| formula | functional | shortest bond between an Ru atom of the adsorbate and an Ru atom of the surface [Å] | minimum adsorbate–surface C–Ru distance [Å] | maximum C–C bond distance in the adsorbate [Å] | Ru–C bond length in the adsorbate [Å] | C–H bond length in the adsorbate [Å] |
|---|---|---|---|---|---|---|
| Ru(0001) slab carrying adsorbed Ru(cyclo[C(CHCH3)CHCHCHCH]) | rev-vdW-DF2 | 2.29 | 2.12 | 1.51 | 2.06 | 1.15 |